DD-RSH-CAM gives Na at an interstitial site (Na_i) in c-BN a distance from the Na atom to its nearest neighbour, B (charge 0) of 1.79 Å.